First-principles data

* trigonal La3TiAl2O9 (P-3m1): r²SCAN density 6.482 g/cm³, mean distance to the nearest neighbour 2.055 Å, shortest distance from O to its first shell of neighbours 1.878 Å, longest distance from O to its first shell of neighbours 1.983 Å